Calculated properties

hydroxylated m-ZrO2(-111) at a bridging OH coverage of 4.5 nm⁻², C atom (bonded to 2 C and 2 Co) of intact adsorbed dicobalt hexacarbonyl tert-butylacetylene, coverage = 0.75/nm2 / r²SCAN ΔSCF on r²SCAN+rVV10 geometries (remark: not checked against measurements; at best metastable, as a reacted form is lower) / initial-state part of the C 1s shift (relative to C bonded to 2 C and 2 Co in gaseous CCTBA) 0.17 eV
OH-terminated m-HfO2(-111) (terminal OH: 2.3 nm⁻², bridging OH: 2.3 nm⁻²), C atom (bonded to O and 2 C; one of 2 alike) of intact adsorbed 2,2,6,6-tetramethyl-3,5-heptanedione (enol), coverage = 0.57/nm2 / r²SCAN ΔSCF on r²SCAN+rVV10 geometries (remark: not checked against measurements; at best metastable, as a reacted form is lower) / initial-state part of the C 1s shift (relative to C bonded to O and 2 C in gaseous Hthd, a mean over 2 such atoms) 1.40 eV
NH-terminated TiN(111) (1 ML of NH on the sites of the next N layer), C atom (in C2H5Zn; bonded to 2 H, C and Zn) of the adsorbed product of the step N-H* + ZnEt2 → N-ZnEt* + C2H6, coverage = 1.08/nm2 / r²SCAN ΔSCF on r²SCAN+rVV10 geometries (remark: not checked against measurements; an idealized termination; the product may have lower forms) / initial-state part of the C 1s shift (relative to C bonded to 2 H, C and Zn in gaseous ZnEt2, after adding the adsorbate-free surface's work function) -0.87 eV
hydroxyl-terminated hexagonal La2O3(0001) with a surface OH density of 10.0 nm⁻², C atom (in C6H17HfN2O; bonded to 3 H and C; one of 2 alike) of the adsorbed product of the step O-Hf(NEtMe)3* + H2O → O-Hf(NEtMe)2(OH)* + HNEtMe (earlier: Hf(NEtMe)4 binds at O-H and loses NEtMe as HNEtMe), coverage = 0.83/nm2 / r²SCAN ΔSCF on r²SCAN+rVV10 geometries (remark: not checked against measurements; one of several forms of this termination; the surface is metastable, as it has a lower form; the product may have lower forms) / initial-state C 1s core-level binding-energy shift (reference: C bonded to 3 H and C in gaseous Hf(NEtMe)4) -0.74 eV
(0001) surface of ruthenium with every fcc hollow occupied by one hydrogen atom, C atom (in a molecule with no bond to the surface; bonded to H, O and C) of intact adsorbed benzaldehyde, coverage = 0.99/nm2 / r²SCAN ΔSCF on r²SCAN+rVV10 geometries (remark: not checked against measurements) / initial-state part of the C 1s shift (relative to C bonded to H, O and C in gaseous benzaldehyde, after adding the adsorbate-free surface's work function) 0.35 eV